## monoclinic HfO2, strontium-tantalum pair (SrHf–TaHf), q = 0, S = 1/2, approximately C1 symmetry
hybrid DFT (HSE06) results
total spin population on the Hf atoms: -0.03 electrons
total spin population on the O atoms: 1.01 electrons
total spin population on the Sr atoms: 0.02 electrons
total spin population on the Ta atoms: 0.00 electrons

## HfZrO4 [Pc, no. 7], lanthanum-silicon pair (LaHf–SiHf), ferroelectric orthorhombic phase with alternating (001) planes of Hf and Zr, q = 0, S = 1/2, near-C1 symmetry
r2SCAN on HSE06 geometries results
remark: a lower, rearranged state exists
total spin population on the Hf atoms: -0.01 electrons
total spin population on the La atoms: 0.01 electrons
total spin population on the O atoms: 1.01 electrons
total spin population on the Si atoms: 0.00 electrons
total spin population on the Zr atoms: -0.01 electrons